Simulation summary

Crystal; Symmetry; Case; Method; Remark; Result
LiCl₂; No. 2; Mg atom occupying a Li lattice site, 1 of 8 replaced; vdW-DF-cx; -; "total spin magnetic moment of the cell 0.999 μB; max. atomic spin moment ms 0.371 μB"
UO3; P212121; Se substituting for O (site 1 of 3), 1 in 24; HSE06 hybrid DFT; doubtful: it includes the strain energy of another functional's geometry; substitution energy E_sub 4.62 eV
ScV₄Al₈; No. 139; -; r2SCAN meta-GGA; -; DOS within ~0.4 eV of EF 0.604 states/eV per atom
Ba₂CuZn₇; No. 115; -; vdW-DF3-opt2; doubtful: it relaxed to a cell whose proportions differ from the given one's by over 8%; DOS within ~0.4 eV of EF 0.626 states/eV per atom
HfCoPt₂; No. 139; (100) slab, 3.9 Å thick layer; r2SCAN meta-GGA; doubtful: it includes the strain energy of another functional's geometry; surface energy per unit area 2.41 J/m²
CsLiCl₂; No. 129; Te atom occupying a Cl lattice site (6-fold site), 1 of 16 replaced; r2SCAN meta-GGA; -; "total spin magnetic moment of the cell 1 μB; max. atomic spin moment ms 0.519 μB"
MgLaRu; No. 189; (101̄0) slab, 12.5 Å thick layer; r2SCAN meta-GGA; -; DOS within ~0.2 eV of EF 0.505 states/eV per atom
Pb2SeTe; I41/amd; (001) surface, 9.4 Å film; DFT (PBEsol); -; valence band maximum below the vacuum level 4.40 eV